Calculated properties

GGA-PBEsol predicts that WTeReO$_{9}$ (#156) has a heat of formation of -1.50 eV/atom.
PET-MAD-S 1.6 (machine-learned potential) gives Mg$_{4}$H$_{7}$F (#38) a heat of formation of -0.69 eV/atom.